First-principles data

Task: estimate the BEEF-vdW on rev-vdW-DF2 geometries result for an ordered monolayer of the carboxylic acid C12H22O2 (R-COOH → RCOO* + H*, R = undec-10-enyl, H* on a surface anion) on bare wurtzite ZnO(10-10) (remark: not checked against measurements; a small difference, which magnifies errors).
Answer: incremental reaction energy per added molecule (2.98 → 3.98 nm⁻², negative if exothermic) -1.4 eV and incremental reaction energy per added molecule (3.98 → 4.47 nm⁻², negative if exothermic) -3.0 eV

Task: estimate the optB88-vdW on rev-vdW-DF2 geometries result for an ordered monolayer of the alkyne C8H6 (R-C≡CH → RCC* + ½ H2, R = phenyl) on bare Ir(111) (remark: not checked against measurements; a thicker slab probably binds a little more strongly; a small difference, which magnifies errors).
Answer: incremental reaction energy per added molecule (3.93 → 4.49 nm⁻², negative if exothermic) -1.2 eV and incremental reaction energy per added molecule (4.49 → 5.24 nm⁻², negative if exothermic) -0.8 eV

Q: What does DFT-r2SCAN give for a Ga atom (bonded to 5 O; 3.77 Å from the defect) at an O vacancy holding one H (charge -1; as H on metal; the missing O was bonded to 3 Ga; nearest metals Ga at 1.7 Å, Ga at 1.9 Å, Ga at 2.1 Å, Ga at 3.1 Å and Ga at 3.3 Å) in a-Ga2O3 (remark: such values missed their lab check; a learned potential made the glass; metals trap two of the electrons; includes a lasting rearrangement of the glass; the sign means little, as η is near 1)?
A: The ⁷¹Ga quadrupolar coupling constant C_Q is 31.0 MHz and the EFG asymmetry parameter η is 0.93.

Task: estimate the DFT-r2SCAN result for an In atom (bonded to 5 O and 1 H; to 6 O without the defect; 2.04 Å from the defect) at an O vacancy holding one H (charge +1; as H on metal; the missing O was bonded to 1 In and 2 Zn; nearest metals Zn at 1.9 Å, Zn at 2.0 Å, In at 2.1 Å, In at 3.3 Å and Ga at 3.4 Å) in amorphous indium gallium zinc oxide with an atomic ratio of In:Ga:Zn = 3:1:2 (remark: not checked against measurements; a learned potential made the glass; without the cell's charged background, about 0.2 eV higher per unit of positive charge; with the core hole its sign may differ).
Answer: initial-state ΔBE(In 1s) vs. the In mean in the defect-free film 0.68 eV and initial-state ΔBE(In 1s) vs. the same atom without the defect 0.76 eV

Task: estimate the DFT-HSE06 result for a Zn substitutional on Al next to an Y substitutional on Al (ZnAl–YAl) in 2H-AlN (in its lowest form at each charge) (remark: not checked against measurements).
Answer: ΔE_f (q = 0) at a hydrostatic volume change ΔV/V_0 = -1.5% 310 meV, ΔE_f (q = 0) at a hydrostatic volume change ΔV/V_0 = +1.5% -304 meV, strain-induced shift in formation energy under -2% in-plane biaxial strain on (001), charge state q = 0 781 meV, strain-induced shift in formation energy under +2% in-plane biaxial strain on (001), charge state q = 0 -840 meV, formation energy at -1% strain under [100] uniaxial stress relative to the unstrained crystal, charge state 0, energetically most favourable orientation 133 meV and formation energy at +1% strain under [100] uniaxial stress relative to the unstrained crystal, charge state 0, energetically most favourable orientation -154 meV

Q: What does r2SCAN+rVV10 give for cation-codoped polar orthorhombic ZrO2 containing Ca (6.25% of cation sites) and Mo (6.25% of cation sites) (stress-free, one quasi-random Zr28Ca2Mo2O64 cell, single domain, axis 1 the long one and 3 along the polarization as counted from fluorite) (remark: not checked against measurements)?
A: The elastic constant C44 is 79 GPa, the elastic constant C55 is 76 GPa and the elastic constant C66 is 111 GPa.

Q: What does PBE0-D3(BJ)//ωB97X-D3(BJ) (ωB97X-V for some structures) give for the exit-channel complex of the gas-phase protolysis Co(CH2CHCH2)(CO)3 + CH3CH(CH3)OH ⟶ Co(CH3CH(CH3)O)(CO)3 + CH3CHCH2 (singlet) (remark: not checked against measurements)?
A: The H(298 K) − ΣH(free reactants, 298 K) is 29.7 kJ mol⁻¹.

Q: What does r2SCAN on HSE06 geometries give for K at an interstitial site next to a C substitutional on O (K_i–C_O) in α-quartz SiO2 [P3_221] (charge +1, spin 1, about C1 symmetry, nucleus: O with 2 Si at 1.61 to 1.62 Å, 2.77 Å from the atom with the most spin)?
A: The electric quadrupole interaction constant eQV_zz/h of O-17 is -4.92 MHz and the Voronoi spin population of the atom is 0.037 electrons.